Calculated properties

- Ge₅Pb₃ [No. 25], constrained to the Sn₃Ge₅ lattice: r2SCAN meta-GGA mean distance to the nearest neighbour 2.528 Å, mean distance from the Pb site to its 4 nearest neighbours 2.733 Å
- MoN₂Zn [No. 194], +1.5% biaxial strain parallel to (10-10), zero out-of-plane strain: HSE06 hybrid DFT mean distance to the nearest neighbour 2.124 Å, shortest distance from Zn to its first shell of neighbours 2.188 Å, longest distance from Zn to its first shell of neighbours 2.219 Å
- Bi₂In₂Sn [No. 12], +1% biaxial strain parallel to (100), zero out-of-plane strain: r2SCAN meta-GGA mean distance to the nearest neighbour 3.196 Å, shortest distance from Sn to its first shell of neighbours 3.119 Å, longest distance from Sn to its first shell of neighbours 3.881 Å
- MoRuZr [No. 107], constrained to the ZrTaRu lattice: r2SCAN meta-GGA mean distance to the nearest neighbour 2.777 Å, mean distance from the Mo site to its 13 nearest neighbours 2.980 Å
- Be₄O₃S [No. 38], +2% biaxial strain parallel to (001), zero out-of-plane strain: r2SCAN meta-GGA mean distance to the nearest neighbour 1.710 Å, shortest distance from Be to its first shell of neighbours 1.606 Å, longest distance from Be to its first shell of neighbours 1.827 Å
- LaAuZn2Sn [I4mm], on the lattice of SrAuZn2Sn: r2SCAN meta-GGA mean distance to the nearest neighbour 2.785 Å, mean distance from the La site to its 16 nearest neighbours 3.525 Å
- InNbSn [No. 63], constrained to the ZrInSn lattice: r2SCAN meta-GGA mean distance to the nearest neighbour 2.980 Å, mean distance from the Nb site to its 12 nearest neighbours 3.223 Å
- Fe₂GaV [No. 225], -2.25% biaxial strain parallel to (001), zero out-of-plane strain: r2SCAN meta-GGA mean distance to the nearest neighbour 2.415 Å, shortest distance from Ga to its first shell of neighbours 2.415 Å, longest distance from Ga to its first shell of neighbours 2.415 Å
- F₆RhZn [No. 148], +2.4% biaxial strain parallel to (0001), zero out-of-plane strain: r2SCAN meta-GGA mean distance to the nearest neighbour 1.935 Å, shortest distance from Rh to its first shell of neighbours 1.923 Å, longest distance from Rh to its first shell of neighbours 1.923 Å
- Co₂SnZn [No. 225], +2.4% biaxial strain parallel to (110), zero out-of-plane strain: r2SCAN meta-GGA mean distance to the nearest neighbour 2.596 Å, shortest distance from Co to its first shell of neighbours 2.592 Å, longest distance from Co to its first shell of neighbours 2.647 Å
- GaPtV [No. 216], constrained to the TaPtGa lattice: r2SCAN meta-GGA mean distance to the nearest neighbour 2.607 Å, mean distance from the V site to its 4 nearest neighbours 2.607 Å
- HfRuTiSi2 [I-4m2], on the lattice of HfRuNiSi2: DFT (PBEsol) mean distance to the nearest neighbour 2.376 Å, mean distance from the Ti site to its 4 nearest neighbours 2.347 Å
- Cd₆HfO₈ [No. 225], constrained to the Ca₆HfO₈ lattice: r2SCAN meta-GGA mean distance to the nearest neighbour 2.254 Å, mean distance from the Cd site to its 6 nearest neighbours 2.393 Å
- GaP₂ [No. 205], constrained to the SiP₂ lattice: r2SCAN meta-GGA mean distance to the nearest neighbour 2.182 Å, mean distance from the Ga site to its 6 nearest neighbours 2.419 Å
- C₃VZr₂ [No. 71], constrained to the Zr₂TiC₃ lattice: r2SCAN meta-GGA mean distance to the nearest neighbour 2.257 Å, mean distance from the V site to its 6 nearest neighbours 2.249 Å
- Ge₃Si₅ [No. 160], uniaxial [0001] strain of +1.6%, laterally clamped: HSE06 hybrid DFT mean distance to the nearest neighbour 2.397 Å, shortest distance from Si to its first shell of neighbours 2.379 Å, longest distance from Si to its first shell of neighbours 2.436 Å